Calculated properties

[r2SCAN meta-GGA] W substituting for Ni at the coincidence interface of NiAl(110) with N-terminated wurtzite AlN(000-1), substituting on the most compressed Ni site, one solute atom per 0.93 nm², matched at 8:11 surface cells, rotated by 12.4°, AlN strained by 3.7% and -2.7% (remark: not checked against measurements; an idealized interface, with no sites tried inside the AlN): E_seg vs. substitutional solute in bulk NiAl (E_seg < 0: segregation favored) = 0.00 eV
[DD-RSH-CAM] lead zirconium oxide (PbZrO3) (space group Pbam, #55), Li at an interstitial site: dNN(Li–O) at q = +1 = 1.97 Å
[r2SCAN+rVV10 on rev-vdW-DF2 geometries] bare GaN(10-10), ordered monolayer of the carboxylic acid C12H22O2 (R-COOH → RCOO* + H*, R = undec-10-enyl, H* on a surface anion) (remark: not checked against measurements; a small difference, which magnifies errors): ΔE per added molecule (2.43 → 3.04 molecules/nm², ΔE < 0 favorable) = -4.7 eV, ΔE per added molecule (3.04 → 4.06 molecules/nm², ΔE < 0 favorable) = -3.0 eV
[DD-PBE0 on HSE06 geometries] wurtzite AlN (space group P63mc), Ge on Al's site next to a vacancy of N, charge +1, spin 1/2, about Cs symmetry, nucleus: Al with 3 N at 1.86 to 1.87 Å, 3.14 Å from the atom with the most spin: ²⁷Al quadrupolar coupling constant = 18.1 MHz, local spin population from Voronoi analysis = 0.116 electrons
[r2SCAN+rVV10] α-cristobalite SiO2(101) with 4.9 single silanols per nm², band of the antisymmetric C-H stretch of CH3 bonded to N (the lower in wavenumber of 2 such; 3 modes per cell) at the reacting site after the step Zn-O-H* + Hf(NMe2)4 → Zn-O-Hf(NMe2)3* + HNMe2 (earlier: ZnMe2 binds at O-H and loses Me as CH4, then H2O replaces the grafted group's Me with OH, releasing CH4), 1.6 nm² cell (remark: the product may have lower forms): bond length averaged over the stretching bonds = 1.101 Å, bond-parallel Cartesian force constant k∥ between the two bonded atoms = 27.4 eV/Å²
[LAK ΔSCF on r2SCAN geometries] In-Ga-Zn oxide (amorphous, 3:2:1 metal atomic ratio), O atom (of those within 4 Å) whose 1s level changes most at interstitial H (charge -1) (remark: not checked against measurements; a learned potential made the glass; some sites aren't minima in HSE06; some sites include a lasting rearrangement of the glass; most sites probably have a lower form): 1σ scatter in ΔEB(O 1s) over 32 sites = 0.40 eV
[DFT-LDA] two-layer GaSe in parallel orientation (lower layer AbbA, upper layer BccB), strain: +4% biaxial, stacking order: bottom → top, anions: uppercase (remark: not checked against measurements): valence-band maximum (VBM) vs. vacuum above the slab = -5.484 eV, conduction band minimum relative to the top vacuum level = -4.779 eV
[PBEsol + Landauer transport] Ta impurity at the fcc Ir Σ9 (114)[1-10] symmetric tilt GB, occupying Ir lattice sites, 0.8 solutes per nm² (remark: the same calculation in r2SCAN missed its lab check on pure metals' clean boundaries; a lower structure may exist; may not be converged): solute-induced increase in specific grain boundary resistance = 0.035 fΩ m², resistance-area product = 0.578 fΩ m², 1 − T̄ (T̄ = mean electron transmission probability) = 54.4 %, area-normalised Landauer conductance, G/A = 0.9402 ×10¹⁵ S/m²
[RPBE//rev-vdW-DF2] reaction Ti(N(CH3)2)3Cp(g) + SiH4(g) → TiSi(s) + 3 CH3NCH2(g) + 5/2 C2H4(g) + H2(g) (remark: this method missed its lab check, putting depositions too far uphill): ΔE_elec of reaction = 2.71 eV, Gibbs free energy change at 200 °C for gaseous reactants and products each at 1 bar = -0.91 eV, Gibbs free energy change at 300 °C for gaseous reactants and products each at 1 bar = -1.61 eV, Gibbs free energy change at 400 °C for gaseous reactants and products each at 1 bar = -2.30 eV
[r2SCAN meta-GGA] a-Ga-Zn-O (cation ratio Ga:Zn = 2:1), Zn atom (bonded to 4 O; 2.79 Å from the defect) at interstitial H (charge -1; as a hydroxyl; nearest metals Ga at 2.4 Å, Ga at 2.4 Å, Ga at 2.7 Å, Zn at 2.8 Å and Ga at 3.1 Å) (remark: such values missed their lab check; a learned potential made the glass; metals trap two of the electrons; includes a lasting rearrangement of the glass): ⁶⁷Zn NMR quadrupolar coupling parameter C_Q = 30.8 MHz, electric field gradient asymmetry parameter = 0.71
[HSE06 ΔSCF on r2SCAN geometries] a-In-Ga-O (cation ratio In:Ga = 2:1), In atom (neighbours O at 2.06, 2.07, 2.29 and 2.39 Å; H at 1.72 Å; nearest metal In at 3.17 Å; 1.72 Å from the defect) at an O vacancy holding two H (charge 0; as two H on metals; the missing O was bonded to 2 In and 1 Ga; nearest metals Ga at 1.9 Å, In at 2.0 Å, In at 2.1 Å, In at 3.4 Å and In at 3.8 Å) (remark: not checked against measurements; a learned potential made the glass; the structure isn't a minimum in HSE06; includes a lasting rearrangement of the glass): EB(In 3d) − ⟨EB(In 3d, defect-free film)⟩ = -0.22 eV
[PBEsol + Kubo-Greenwood] trinickel aluminide (Ni3Al) (space group Pm-3m, #221), randomly located aluminum vacancy defects (V_Al), defect concentration 23% on the Al sublattice, 5.8 per 100 sites overall, FM starting configuration, frozen lattice, orientationally averaged (remark: spin-orbit coupling, which is left out, would probably raise it; any ferromagnetism of this host is weak, and may not be real): single-spin-channel residual resistivity ρ0 (spin parallel to the initial magnetisation) = 59 micro-ohm cm, ρ0↓ (↓ = spin antiparallel to the starting moments) = 59 micro-ohm cm
[rev-vdW-DF2] 2×1-reconstructed (100) face of germanium with one hydrogen atom chemisorbed on every dimer atom, band of the Ge-N stretch of N bonded to two C and Ge (mixed with the symmetric N-C stretch of CH3 bonded to N; one mode per cell) at the reacting site after the step Ge-H* + SiMe3(NMe2) → Ge-NMe2* + SiHMe3, cell area 1.3 nm² (remark: the product may have lower forms): bond length averaged over the stretching bonds = 1.873 Å
[DD-RSH-CAM] rhombohedral yttrium oxide fluoride, Pt at an interstitial site: dNN(Pt–O) at q = +4 = 2.02 Å, dNN(Pt–O) at q = +2 = 2.04 Å, dNN(Pt–O) at q = 0 = 2.05 Å
[G0W0@r2SCAN + r2SCAN relaxation energies] HfZrO4 (space group P-1), Pt on Zr's site, an ordered alloy (remark: spin-orbit coupling matters here, and is left out; less sure for a partly filled d or f shell; a lower state may be missing; the carriers may be the host's own; a charge may not be stable; the host's gap may be too narrow; not converged with the cell's size; not checked against measurements): (2+/1+) charge transition level above the VBM = 0.25 eV
[rev-vdW-DF2] SiH3SiH2 adsorbed on Si-terminated CoSi2(111) precovered with 2.7 Me-amd per nm², 1.49 nm² cell, Me-amd: N,N'-dimethylacetamidinate (remark: this method missed its lab check on clean surfaces; the layer rearranges into a higher form than its reference, and a lower one may exist; a bond is so stretched that an adsorbate may be little more than its pieces; the layer has a lower arrangement that the search missed; the clean surface was searched harder than the layer; the clean surface's cell may differ in width): weakening of adsorption relative to the clean surface (positive if weaker) = 0.71 eV